| formula | space group | theory | remark | result |
|---|---|---|---|---|
| C5H8N12O5 | P-1 | r²SCAN+rVV10 | - | avg. Bader vol. (C) 6.7 Å3; avg. Bader vol. (H) 2.7 Å3; avg. Bader vol. (O) 14.0 Å3; avg. Bader vol. (N) 12.8 Å3 |
| monoclinic InGa2AlO6 (indium gallium aluminum oxide) | C2/c | r2SCAN | - | avg. Bader vol. (In) 11.3 Å3; avg. Bader vol. (Ga) 8.6 Å3; avg. Bader vol. (Al) 3.3 Å3; avg. Bader vol. (O) 13.0 Å3 |
| orthorhombic Hf2InB2 (hafnium indium boride) | Cmmm | r2SCAN | - | ε2^inter(0.5 eV) 18; ε2^inter(0.75 eV) 20; ε2^inter(1 eV) 19; ε2^inter(1.25 eV) 19; ε2^inter(1.5 eV) 18; ε2^inter(2 eV) 19 |
| CaSn2S4 | Pnma | r²SCAN+rVV10 shifted to the HSE06 gap | - | calculated absorption onset relative to the band gap 0.23 eV; direct absorption onset at α = 10 μm⁻¹ 2.43 eV; direct absorption coefficient at 589 nm 0.00 per μm; maximum theoretical PV efficiency for a 0.5-micrometer-thick absorber (direct absorption only) 15.7 % |
| Sr2Zn2O2SeS | P3m1 | r2SCAN | - | m* of holes parallel to the (001) plane 0.65 m0 |
| tetragonal RbLiMgS2 (rubidium lithium magnesium sulfide) | I-4m2 | r2SCAN | - | nearest-neighbour Li–S distance 2.45 angstrom; nearest-neighbour Mg–S distance 2.45 angstrom; nearest-neighbour Rb–S distance 3.60 angstrom |
| tetragonal Pt5ZnAs (platinum zinc arsenide) | P4/mmm | r2SCAN | metallic, and in good metals electrons carry most of the heat | κe (Wiedemann–Franz, 300 K) 29 W m-1 K-1; bulk modulus divided by modulus of rigidity 2.94; compressional wave velocity 4.30 km s⁻¹; sound velocity vT (shear mode) 2.08 km s⁻¹; average sound speed v_avg 2.34 km s⁻¹; θ_Debye 278 K; minimum lattice thermal conductivity κ_min 0.75 W m-1 K-1 |
| tetragonal Ca2PdPt4Sb3 (calcium palladium platinum antimonide) | P-4m2 | r2SCAN | - | reflectance at a wavelength of 450 nm 39 %; reflectance at a wavelength of 550 nm 47 %; reflectance at a wavelength of 633 nm 54 %; reflectance at a wavelength of 650 nm 54 % |